Simulation summary

r2SCAN+rVV10 gives B2F5O2Sb (P-1, triclinic) a volume of 12.5 Å³ per atom.

r²SCAN predicts that Nb2PdSc (F-43m, cubic) has a volume of 17.6 Å³ per atom.